Simulation summary

GaAs, boron–gallium complex (B_Ga–Ga_As), charge -1, spin 1/2, about Cs symmetry, nucleus: As with 4 Ga at 2.46 Å, 8.01 Å from the atom with the most spin, mean of 2 alike / DD-PBE0 on HSE06 geometries (remark: rough, as it's sensitive to the k-mesh) / ⁷⁵As NQCC -8.62 MHz
GaN, cadmium–cadmium complex (Cd_Ga–Cd_Ga), total magnetization (μB): 2 for q = 0, 1 for q = -1 / HSE / acceptor level (0/1-) above Ev 0.38 eV / acceptor level (0/1-) below Ec 2.84 eV
Si dangling bond back-bonded to two Si atoms and one O atom near the interface of a Si(001)/SiO2/La-doped HfO2 stack, 0.5 Å into the Si from interface 1, the upper (001) face of Si against SiO2, total charge 0, reaction: Si• + H2 → Si-H + H / r²SCAN (remark: one path at one site in one model; may include a change elsewhere in the stack; the same calculation in HSE06 missed its lab check) / reaction energy from isolated reactants to isolated products 1.01 eV
thermal ALD of WSi2 on Si-terminated tetragonal WSi2(112) from WCl5, then SiH4, doses: 10 Pa for 2 s then 100 Pa for 10 s, with 5 s purges / a mean-field microkinetic model on optB88-vdW//rev-vdW-DF2 (worse than guessing on published processes) (remark: this model missed its lab check; some by-products' volatility is assumed; saturation is unsure, as dense layers rebuild the surface; no growth of WSi2; that may be false, as this functional puts deposition too far uphill; the amount may depend on the film's assumed reach) / net per-cycle Si growth at 300 °C 0.0075 atoms/nm²